DFT results

crystal & case & functional & remark & result \\
\hline
free-standing brookite TiO2(010) slab with 6 cation layers & indexed in a 9.2 × 5.4 × 5.1 Å basis, double-sided H2O adsorption, 5 per side per 47 Å² cell & one-shot HSE06 on r²SCAN+rVV10 orbitals and geometries & not checked against measurements; some molecules are loosely bound and turn easily; sensitive to the arrangement of H; one-shot gaps come out too wide in this compound; the k-mesh can miss a band edge & depth of the conduction band minimum below the vacuum level, averaged over both faces 3.43 eV; calculated band gap (counting any surface states) 4.4 eV \\
Pca2_1 Hf0.5Zr0.5O2 (011) slab in vacuum (8 cation layers) & clean slab, biaxial strain of -3%, polar axis along c, alternating Hf/Zr layers & one-shot HSE06 on r²SCAN+rVV10 orbitals and geometries & not checked against measurements; it may have no barrier to the lower form; only metastable; the k-mesh can miss a band edge & electron affinity from the bulk CBM at the positive polar surface 1.49 eV; electron affinity from the bulk CBM at the negative polar surface 2.95 eV \\
unsupported (111) thin film of fluorite-structured CeO2 (Fm-3m) with 5 cation layers & 51 Å² surface cell, 3 NH3 added to each of the top and bottom faces & one-shot HSE06 on r²SCAN+rVV10 orbitals and geometries & not checked against measurements; some molecules are loosely bound and turn easily; sensitive to the arrangement of H; one-shot gaps come out too wide in this compound; the k-mesh can miss a band edge & depth of the conduction band minimum below the vacuum level, averaged over both faces 1.31 eV; calculated band gap (counting any surface states) 4.4 eV \\
free-standing La2O3 (0001) thin film of 4 cation layers (hexagonal, P-3m1) & hkl for a 3.9 × 3.9 × 6.1 Å cell, 2×2 in-plane cell, +1 H2O per face per 53 Å² & one-shot HSE06 on r²SCAN+rVV10 orbitals and geometries & not checked against measurements; it may have no barrier to the lower form; sensitive to the arrangement of H; only metastable; the k-mesh can miss a band edge & χ (bulk CBM, two-surface average) 0.29 eV \\